DFT results

| compound | space group | system | functional | result |
|---|---|---|---|---|
| BaAg2SiO3Se | Cmm2 | +2% biaxial strain in the (100) plane, other dimensions held | PET-MAD-S 1.6 (machine-learned potential) | strain energy 5.368 meV atom⁻¹; mean in-plane stress σ$_∥$ (positive = tensile) 2.281 GPa |
| Y$_2$CuAgSe$_4$ (yttrium copper silver selenide) | #6 | (001) in-plane biaxial strain of -1.2% | MACE-MPA-0 (machine-learned potential) | strain energy 2.150 meV atom⁻¹; mean in-plane stress σ$_∥$ (positive = tensile) -1.161 GPa |
| C6 Co1 Cs2 N6 Na1 | #225 | (001) in-plane biaxial strain of +3.6% | PBEsol | strain energy 7.274 meV atom⁻¹; mean in-plane stress σ$_∥$ (positive = tensile) 1.531 GPa |
| Mg2 N4 Si1 Sn1 | #82 | -2% uniaxial deformation along [001] | PBEsol | strain energy 1.137 meV atom⁻¹; uniaxial normal stress (compression negative) -1.491 GPa |